DFT results

Compound  Symmetry  System  Method  Remark  Result  observed
VCu2  P6/mmm  -  PBEsol+SOC  -  mean density of states in a window of roughly ±0.2 eV centred on E_F 0.401 states/eV per atom  -
Mg2PdO4  Cmmm  -  vdW-DF3-opt2  doubtful  average electron effective mass 0.71 m₀  -
TaCrSiC3  P3m1  -  LDA  -  theoretical band gap 0.00 eV  -
Ca2Ti2SnSiO10  C2  +0.75% biaxial strain in the (010) plane  rigid-ion Morse (force field)  without LO-TO splitting  highest phonon wavenumber at q = 0 (without LO–TO splitting) 935 cm^-1  -
Ti2CO  P-3m1  -  SCAN  -  mean density of states in a window of roughly ±0.4 eV centred on E_F 0.484 states/eV per atom  -
NbZnPt2  P4/mmm  -  r2SCAN  -  average volume per atom 15.5 Å^3/atom  -
MgBeGe2P4  I-4  -3.6% biaxial strain in the (001) plane  r2SCANh  -  theoretical band gap 1.77 eV  -
Mg2Zr2Zn  I4/mmm  -  WC  -  ΔE_f -0.12 eV per atom  -
Ta2Pb  Cmcm  -  HSE06  -  Debye temperature (elastic) 269.9 K  -
Ti5TaSb2  P-4m2  -  rev-vdW-DF2  -  theoretical band gap 0.00 eV  -
Cd3ZnSe3Te  Pm  -  evGW0@r2SCAN  -  theoretical direct gap E_g,dir 1.755 eV  -
Cd4Cu  I4/mmm  -  PBEsol  -  mean density of states in a window of roughly ±0.2 eV centred on E_F 0.342 states/eV per atom; stiffness matrix element C11 71.41 GPa; stiffness matrix element C12 75.82 GPa; stiffness matrix element C13 64.52 GPa; stiffness matrix element C33 69.63 GPa; stiffness matrix element C44 -13.22 GPa  -
LiRuSb2O6  R3  -  SevenNet-l3i5 (machine-learned potential)  doubtful: it relaxed to a cell whose proportions differ from the given one's by over 8%  stiffness matrix element C44 29.76 GPa; isotropic Poisson ratio (VRH) 0.296; longitudinal sound velocity v_l (polycrystalline) 4.537 km/s; v_t (polycrystal) 2.440 km/s; Debye temperature (elastic) 343.1 K  -
Hf2CuSn  P4/mmm  -  r2SCAN  -  mass per unit volume 11.75 g/cc; average distance from each atom to its closest neighbor 2.984 Å; cell parameter a 4.278 Å; unit-cell parameter c 4.162 Å; mean Hf-site bond distance (CN = 12) 2.998 Å  -
Cu2Al2SSe3  C2  -  PBEsol  -  theoretical direct gap E_g,dir 1.133 eV  -
RbBrF2  P63/mmc  -  LDA  -  reciprocal of the direction-averaged inverse hole effective mass 2.158 m₀; stiffness matrix element C11 29.01 GPa; stiffness matrix element C12 19.30 GPa; stiffness matrix element C13 19.59 GPa; stiffness matrix element C33 25.75 GPa  -
WMn2Ga  Fm-3m  -  PBEsol+DMFT  -  theoretical band gap 0.00 eV  -
antimony(III) telluride  Fdd2  -  TASK  doubtful  reciprocal of the direction-averaged inverse hole effective mass 0.186 m₀  Sb2Te3 (R-3m): hole mass = 0.34 m_e (300 K)
ammonium bromide  Imm2  -  r2SCAN  -  theoretical band gap 4.79 eV  -
TiRuNiAl  F-43m  -  PET-OMat-S (machine-learned potential)  -  average volume per atom 13.5 Å^3/atom  -
Ga2AlP2As  I-4m2  -0.75% biaxial strain in the (001) plane  r2SCAN+D3(BJ)  -  E_strained − E_unstrained 1.054 meV atom⁻¹; average in-plane stress (tensile positive) -1.075 GPa  -
titanium orthosilicate  I-4  +3% biaxial strain in the (001) plane, other dimensions held  MS-B86bl  -  theoretical band gap 3.96 eV  -
YLu3Zr2P6  Amm2  -1.5% biaxial strain in the (010) plane  PET-OMAD-S (machine-learned potential)  -  minimum optical phonon frequency ω_min at the Γ point (imaginary modes negative) 56.45 cm^-1  -
V2CuAl  P4/mmm  -  PBEsol  -  average volume per atom 12.9 Å^3/atom  -
pseudowollastonite-type strontium metasilicate  -  +3.6% biaxial strain in the (001) plane  PBEsol  -  average in-plane stress (tensile positive) 3.378 GPa  -
GaIn3N3As  P3m1  -  HSE06  -  Hill shear modulus 39.01 GPa; Young's modulus (Voigt–Reuss–Hill average) 104.8 GPa; stiffness matrix element C11 171.9 GPa; stiffness matrix element C12 72.28 GPa; stiffness matrix element C13 75.68 GPa; stiffness matrix element C33 213.8 GPa  -
NiSn  P6_3/mmc  -  LDA  -  minimum optical phonon frequency ω_min at the Γ point (imaginary modes negative) 141.3 cm^-1  -
ReMo3Se8  P-6m2  -  rVV10  -  average volume per atom 21.3 Å^3/atom  -
K3NbO4  I4/mmm  -  LDA  doubtful  reciprocal of the direction-averaged inverse hole effective mass 0.601 m₀  -
Co3Si  Pm-3m  -  PBEsol  -  mean density of states in a window of roughly ±0.4 eV centred on E_F 1.461 states/eV per atom; spin polarisation of the electronic states near the Fermi level -25.78 %; frequency of the highest optical mode at Γ in the computed cell 368.4 cm^-1; max. atomic spin moment m_s 0.377 μB  -
Ta2Nb2GeSi  P4mm  -  PBEsol  doubtful: the cell is unstable against strain in DFT  stiffness matrix element C11 215.6 GPa; stiffness matrix element C12 249.7 GPa; stiffness matrix element C13 116.3 GPa; stiffness matrix element C33 406.0 GPa; stiffness matrix element C44 71.89 GPa  -
InGaAl2Sb3As  Cm  -  r2SCAN  -  theoretical direct gap E_g,dir 0.956 eV  -